Formula & System & Functional & Remark & Common logarithm of the net per-site reaction rate in s⁻¹ at 150 °C, competition from other reactions ignored & Common logarithm of the net per-site reaction rate in s⁻¹ at 250 °C, competition from other reactions ignored & Common logarithm of the net per-site reaction rate in s⁻¹ at 350 °C, competition from other reactions ignored & Common logarithm of the net per-site reaction rate in s⁻¹ at 450 °C, competition from other reactions ignored \\
\hline
SiOCH, modeled as methylated amorphous SiO$_{2}$ with 2.8 Si-CH$_{3}$ and 1.4 OH per nm² & reaction O-H* + Ge2H6 → O-GeH2(GeH3)* + H2, lateral cell area 1.45 nm², under 10 Pa of gas & transition-state theory on rev-vdW-DF2//r2SCAN+rVV10 & this method missed its lab check on sticking probabilities; one patch of a glass that a learned potential made; the slab may have a lower form & -17.0 & -13.8 & -11.5 & -9.9 \\